compound; symmetry; functional; result
LaCaPTe; R3m; r2SCAN+rVV10; enthalpy of formation -1.8 eV per atom
C9H8Cl3NO2; P-1; r2SCAN+rVV10; "electron effective mass at 19° from [1−11] 2.2 m_0; electron effective mass at 16° from [11−1] 3.9 m_0; electron effective mass at 25° from [111] 24 m_0"
ZnPtNi2; I-4m2; r2SCAN; total magnetic moment per atom 0.4 μB per atom
ZnAu2Y; R-3m; r2SCAN; "Re εr at 633 nm wavelength -12; imaginary permittivity ε″ at 633 nm 11"
NaZr2(AsO4)3; R-3c; r2SCAN; "formation energy relative to the convex hull 0.0 meV atom⁻¹; E_coh per atom 5.33 eV per atom; crystal density 3.66 g cm⁻³"
SnPd2; P6_3/mmc; r2SCAN; "partial DOS of Pd 4d states at EF per eV and Pd atom 0.31; partial DOS of Sn 5s states at EF per eV and Sn atom 0.068; partial DOS of Sn 5p states at EF per eV and Sn atom 0.45"
Sc2Zr2Co2In5; P2/m; r2SCAN; "In 5s orbital occupancy per atom 1.1; EF-referenced center of mass of the occupied In 5s partial DOS -5.76 eV; In 5p orbital occupancy per atom 2.2; EF-referenced center of mass of the occupied In 5p partial DOS -2.75 eV"
UPoO; P4/nmm; r2SCAN+rVV10; enthalpy of formation -2.2 eV per atom